Computed values

We ran HSE06-D3(BJ)//r2SCAN+rVV10 on the reaction SiH2Br2(g) → SiH2Br* + Br* (dissociative adsorption) at two bonded surface atoms (bare Ge and bare Ge) on otherwise H-covered Ge(110) (1.36 nm² cell) (remark: r2SCAN+rVV10 missed its lab check on barriers) and found that its activation energy from the adsorbed state is 0.25 eV, its ΔE‡ measured from the infinitely separated reactants is -0.36 eV, its reverse barrier is 1.75 eV and its maximum uphill energy along the reaction pathway, from any state to any later one is 0.25 eV.